DFT results

Crystal  Symmetry  System  Theory  B EFG V_zz [10²¹ V/m²]  η_Q(B)  ¹¹B quadrupole coupling constant C_Q [MHz]  Pure quadrupole resonance frequency of ¹¹B [MHz]
TiCoB  P-62m  element: B  DFT (r2SCAN)  -0.29  0.00  0.28  0.14